Calculated properties

## tetragonal Cu2In2Pd2TiZr (space group P-4m2, no. 115), Ge(In) defect (14-fold site), 1 in 8
PET-OMat-S (machine-learned potential) results
ΔE_sub: 0.12 eV

## cubic RuTa3 (space group Fm-3m, no. 225), Ag(Ru) defect, 1 in 8
PET-OMat-S (machine-learned potential) results
ΔE_sub: 2.32 eV

## triclinic Nb2S6Se4Sn3 (space group P1, no. 1), substitutional vanadium on the tin site (next to 4 S and 2 Se), 1 in 6
r2SCAN+D3(BJ) results
ΔE_sub: -1.23 eV

## triclinic O7TaY3 (space group P-1, no. 2), P(O) defect (site 1 of 7), 1 in 28
r2SCAN meta-GGA results
ΔE_sub: 6.67 eV

## In3GaP3As (space group Amm2), Hg substituting for Ga, 1 in 4
HSE06 hybrid DFT results
remark: doubtful: it includes the strain energy of another functional's geometry
ΔE_sub: 1.90 eV

## rock salt NSc (space group Fm-3m, no. 225), Lu(Sc) defect, 1 in 16
MACE-MPA-0 (machine-learned potential) results
ΔE_sub: 0.22 eV

## cubic SnTi3 (space group Pm-3m, no. 221), As(Sn) defect, 1 in 8
DFT (PBEsol) results
ΔE_sub: -0.74 eV

## reidite (O4SiZr), Ru(Zr) defect, 1 in 4
r2SCAN+rVV10 results
ΔE_sub: 10.59 eV

## A15 Nb3Si, As(Si) defect, 1 in 8
r2SCAN meta-GGA results
ΔE_sub: -0.13 eV

## monoclinic Bi2Cs2Pd (space group C2/c, no. 15), Rb(Cs) defect (18-fold site), 1 in 12
HSE06 hybrid DFT results
ΔE_sub: 0.16 eV

## Be5Zn5S8Te2 (space group Cm), Cu substituting for Zn (site 3 of 5), 1 in 10
r2SCAN meta-GGA results
ΔE_sub: 1.00 eV

## cubic CuPt7 (space group Fm-3m, no. 225), Li(Cu) defect, 1 in 4
r2SCAN meta-GGA results
ΔE_sub: -1.44 eV

## epsilon-Al8Fe5, Ru(Fe) defect (13-fold site), 1 in 10
WC results
remark: doubtful: it includes the strain energy of another functional's geometry
ΔE_sub: -0.40 eV

## rhombohedral BrIN2Sr4 (space group R-3m, no. 166), C(N) defect, 1 in 8
MS-PBEl results
remark: doubtful: it includes the strain energy of another functional's geometry
ΔE_sub: 3.16 eV

## orthorhombic AlIn3La2 (space group Fmmm, no. 69), Zr(La) defect (14-fold site), 1 in 12
PET-OMAD-S (machine-learned potential) results
remark: doubtful: it relaxed to a cell whose proportions differ from the given one's by over 8%
ΔE_sub: 1.04 eV

## La2AuCu4Si3 (space group C222), Ga substituting for Si (5-fold site), 1 in 9
HSE06 hybrid DFT results
remark: doubtful: it includes the strain energy of another functional's geometry
ΔE_sub: 0.31 eV